First-principles data

At the PBEsol+DMFT level, Mo2CrRuN4 (P-3m1) (P-3m1 order with 18% unlike pairs) shows a long-time d-shell moment in the paramagnet (maximum over sites) of 0.979 μB, a max. d-shell μ$_{inst}$ of 2.123 μB and a quasiparticle mass renormalisation of 1.561.
At the PET-OMat-S (machine-learned potential) level, CaPt2Au4 (I4/mmm) (-1.2% uniaxial strain along [110]) shows a strain energy per atom of 1.397 meV atom⁻¹ and a tension-positive uniaxial stress of -1.983 GPa.
According to r2SCAN, In2Sn (Fm-3m) (on the lattice of In2Ge) (remark: doubtful) has a DOS within ~0.2 eV of E$_F$ of 0.191 states/eV per atom.
According to PBEsol, RhNiAgIn3 (Amm2) (+1% biaxial strain in the (001) plane) has a theoretical bandgap of 0.0 eV.
At the SevenNet-0 (machine-learned potential) level, IrHgSe$_4$ (P2/m) (remark: without LO-TO splitting) shows a highest phonon wavenumber at q = 0 (without LO–TO splitting) of 195 cm-1.
At the HSE06 level, ordered Al$_{0.875}$In$_{0.125}$As (P-3m1) shows a theoretical bandgap of 0.0 eV.
At the r2SCAN level, AuCoS$_2$ (P2/c) shows an elastic Debye temperature θ$_D$ of 327.8 K.
At the WC level, MgO (Pm-3m) (at 12 GPa) shows a m$_e$* of 0.30 m_0.